r²SCAN+rVV10 run on benzaldehyde adsorbed on amorphous Al2O3 with 7.2 OH per nm², coverage 0.90 per nm², intact (remark: one small patch, and a learned potential made the glass; the surface is metastable, as it has a lower form) finished: deformation energy of the surface = 0.54 eV, deformation energy of the adsorbate = 0.10 eV, interaction energy of the deformed adsorbate and surface = -1.83 eV, nonlocal dispersion term of the adsorption energy = -0.45 eV
transition-state theory on RPBE//r²SCAN+rVV10 run on 4H-SiC(000-1) with single-bilayer steps and hydrogen passivation everywhere but the reaction site, reaction SiH3* + H* → SiH2* + H2(g) (elimination from an adsorbed fragment; the group's H leaves with the other site's H) at two neighbouring atoms of a step's edge (Si-SiH3 and Si-H), surface cell area 2.62 nm² (remark: not checked against measurements) finished: log10 of the rate constant of crossing the barrier in s⁻¹ (1100 °C) = 3.6, log10 of the rate constant of crossing the barrier in s⁻¹ (1350 °C) = 5.2, log10 of the rate constant of crossing the barrier in s⁻¹ (1600 °C) = 6.5
DD-r²SCAN run on o-hafnium oxide (Pca2₁, No. 29), Hf-site vacancy (V_Hf), spin-polarized, total moment 0 μB at charge state -2 and 1 μB at charge state -3, not the lowest-energy structure but a metastable one at charge state -3 (remark: a lower electronic state was found; one charge is never the lowest (negative U); one vibration describes it poorly; from an extrapolated curve; such barriers missed their lab check, and real ones can be far lower) finished: classical capture barrier from the configuration-coordinate curves (electron capture at charge -2) = 0.01 eV, Marcus capture barrier (electron capture at charge -2) = 0.03 eV, Marcus capture barrier (hole capture at charge -3) = 0.16 eV
RPBE//rev-vdW-DF2 run on the reaction TaHBr4* + H* → TaBr4* + H2* on Al-terminated Al3Ta(110) (remark: this method puts whole depositions too far uphill) finished: reaction energy (each species adsorbed separately) = -0.21 eV